{"formula": "C8H7N3O3", "sg": "Cc", "xc": "r2SCAN+rVV10 shifted to the HSE06 gap", "refractive index along the b axis at 589 nm": 1.98, "refractive index (589 nm, nearly ⊥ bc plane)": 2.00, "refractive index at 3° from [001] at a wavelength of 589 nm": 2.40}
{"formula": "RbCuHfSe2S", "sg": "Cmcm", "xc": "r2SCAN shifted to the HSE06 gap", "a-axis refractive index at 589 nm": 3.07, "refractive index along the b axis at 589 nm": 2.65, "refractive index nc at 589 nm": 3.16}